First-principles data

Task: estimate the r²SCAN ΔSCF result for the Li_Ga-B_Ga complex in wurtzite gallium(III) nitride (charge -2, atom: Li with 4 N at 2.01 to 2.14 Å, part of the defect) (remark: such values missed their lab check, which had only other elements).
Answer: core-level Li 1s binding-energy shift (relative to Li on Ga's site at charge -2) 0.26 eV, initial-state part of the Li 1s shift (relative to Li on Ga's site at charge -2) 0.24 eV and final-state (screening) part of the Li 1s shift (relative to Li on Ga's site at charge -2) 0.02 eV